Computed values

Formula & Space group & Functional & Result \\
\hline
Al20V2Th & No. 227 & r2SCAN & ε2^inter(0.5 eV) 151; ε2^inter(0.75 eV) 131; ε2^inter(1 eV) 92; ε2^inter(1.25 eV) 65; ε2^inter(1.5 eV) 45; ε2^inter(2 eV) 25 \\
InNpVCl6 & P-31c & r2SCAN+U & Bader partial charge averaged over In sites 0.85 e; Bader partial charge averaged over Np sites 2.12 e; Bader partial charge averaged over V sites 1.45 e; Bader partial charge averaged over Cl sites -0.74 e \\